Calculated properties

single W adatom on Al(111) with Pd in a quarter of its top layer; r2SCAN+rVV10 (remark: this method missed its lab check on metal adatoms; the adatom is metastable, as it's lower once it enters or rearranges the surface; the adatom is partly embedded, or the surface buckles under it; functionals disagree on its spin; the added element's arrangement is assumed); adatom adsorption energy, E_ads = E(slab+atom) − E(slab) − E(atom): -4.468 eV
a single P adatom on monolayer MoSe2; DFT (PBEsol) (remark: not checked against measurements); adatom adsorption energy, E_ads = E(slab+atom) − E(slab) − E(atom): -0.788 eV
one adsorbed W atom on a (111)-oriented Au substrate compressed by 3% along both in-plane directions; RPBE (remark: the same calculation in r2SCAN+rVV10 missed its lab check on metal adatoms; the adatom is metastable, as it's lower once it enters or rearranges the surface); adatom adsorption energy, E_ads = E(slab+atom) − E(slab) − E(atom): -2.689 eV
a single Ag adatom on two layers of pseudomorphic Ag on Mo(110); r2SCAN+rVV10 (remark: this method missed its lab check on metal adatoms; the added element's arrangement is assumed); adatom adsorption energy, E_ads = E(slab+atom) − E(slab) − E(atom): -2.602 eV